Calculated properties

With r2SCAN+rVV10, we obtain for one N2 molecule in non-crystalline MgSiO₃ (at one cell's lowest site, centred 2.36 Å from the nearest atom of the undisturbed glass, closest contact N to Mg 2.30 Å, at rest) (remark: a learned potential made the glass) a highest harmonic frequency of the guest (host atoms fixed) of 2490 cm⁻¹, a 2nd highest harmonic frequency of the guest (host atoms fixed) of 330 cm⁻¹, a 3rd largest harmonic wavenumber of the guest species with the host immobilized of 270 cm⁻¹, a 4th highest harmonic normal-mode frequency of the gas species with the glass network fixed of 170 cm⁻¹, a 5th highest harmonic normal-mode frequency of the gas species with the glass network fixed of 160 cm⁻¹ and a 6th highest harmonic normal-mode frequency of the gas species with the glass network fixed of 90 cm⁻¹.